Q: What does PET-OMat-S (machine-learned potential) give for Sr2Rh2Ni (Immm)?
A: The V/N is 22.0 Å3/atom.

Task: estimate the PBEsol result for Ir3Co4 (Immm) (at 6 GPa).
Answer: V/N 11.7 Å3/atom

Q: What does LDA give for HfMnCoPt (Pmmm)?
A: The V/N is 13.8 Å3/atom.

Task: estimate the r2SCAN result for Sn3P4 (P-43m) ((111)-plane biaxial strain: +0.8%).
Answer: V/N 25.6 Å3/atom

Q: What does PBEsol give for MoCoPt6 (P4/mmm) (remark: not the ground state)?
A: The V/N is 14.5 Å3/atom.

Q: What does Stillinger-Weber (force field) give for Hg4Se2STe (I-42m)?
A: The V/N is 28.6 Å3/atom.

Task: estimate the PET-OMat-S (machine-learned potential) result for CsZn2I5 (C2).
Answer: V/N 46.3 Å3/atom

Task: estimate the PET-OMAD-S (machine-learned potential) result for Mg3PtPd8 (R-3m).
Answer: V/N 16.7 Å3/atom